Calculations on neutral Sc_Ga in ordered Sc0.4In0.2Ga0.4N (R-3m) (supercell size: 40 atoms) with r²SCAN yield an average outward movement of the atoms coordinating the defect site of 0.050 Å and a largest displacement of a host atom of 0.074 Å. Calculations on neutral V_Ag in AgAu2 (I4/mmm) (supercell size: 27 atoms) with r²SCAN yield an average outward movement of the atoms coordinating the defect site of -0.043 Å and a largest displacement of a host atom of 0.065 Å.